First-principles data

Compound; Space group; System; Functional; Result
Ga5AlAs6; P3m1; uniaxial strain ∥ [1-100]: -1.6%; GFN1-xTB (tight binding); "E_strain 1.138 meV per atom; uniaxial stress (+ tensile, − compressive) -1.054 GPa"
Hf3ZrO8; Pmm2; -1.2% biaxial strain in the (100) plane; MACE-MPA-0 (machine-learned potential); "E_strain 2.544 meV per atom; average in-plane stress (σxx + σyy)/2 (tensile > 0) -3.038 GPa"
MnFeAlAs; P21; +1% uniaxial strain along [100]; PET-OMat-S (machine-learned potential); "E_strain 0.714 meV per atom; uniaxial stress (+ tensile, − compressive) 1.716 GPa"
HfZrTaO6; P3m1; +1.12% shear, axes [11-20] and [0001]; PET-MAD-S 1.6 (machine-learned potential); "E_strain 0.782 meV per atom; stress in shear 2.135 GPa"